Calculations on monoclinic GaIn₃Ca₂Te₈ [Pm] with evGW0@r2SCAN yield a calculated E_gap of 1.68 eV.

Calculations on rhombohedral Ga₅P₃AsSb [R3m] with r2SCAN yield a mean atomic volume of 22.4 Å³ per atom.

With r2SCAN, we obtain for trigonal Sn₂Ge₃C [P3m1] (-1.2% biaxial strain in the (10-10) plane) a cell parameter along the c axis of 9.768 Å, a ρ_calc of 5.856 g/cm3, an average distance from each atom to its closest neighbor of 2.280 Å, a d_min(Ge–first shell) of 1.989 Å, a maximum distance from Ge to its first-shell neighbors of 2.536 Å and an ε_zz (z normal to the (101̄0) plane) of 0.757 %.

With DD-PBE0, we obtain for ScGaAl2N4 [P-42m] (+0.5% biaxial strain in the (001) plane) a calculated lowest direct band-gap energy E_dir of 4.723 eV.

Calculations on rhombohedral Hf₂CSn [R3m] with vdW-DF3-opt1 yield a formation energy from the elements of -0.84 eV/atom.

Calculations on orthorhombic HgZn₂LaSi [Fmm2] with r2SCAN yield a mean atomic volume of 20.3 Å³ per atom.

Calculations on orthorhombic Cd₅Se₃Te₂ [Imm2] with PET-OMAD-S (machine-learned potential) (remark: without LO-TO splitting) yield a highest phonon wavenumber at q = 0 (without LO–TO splitting) of 190 cm-1.

With r2SCAN, we obtain for rhombohedral Ga₃In₂P₄Sb [R3m] (-1.6% biaxial strain in the (0001) plane) a strain energy of 6.063 meV/atom and an avg. in-plane stress (+ = tension) of -2.582 GPa.